First-principles data

Sr5CaO6 [C2/m] by HSE06 → calculated band gap 4.8 eV
theta-Al2O3 [C2/m], -1.5% uniaxial strain along [010] by M05-2X → calculated smallest direct gap 10.66 eV; vs expt.: unstrained Al2O3 (α, R-3c): band gap 8.8 eV (300 K)
Hf2C [Fd-3m] by HSE06 → calculated band gap 0.0 eV
RbPBr6 [C2/m], +3% biaxial strain in the (001) plane, other dimensions held by MS1 → energy relative to the unstrained cell 1.726 meV/atom, mean in-plane stress, positive in tension 0.300 GPa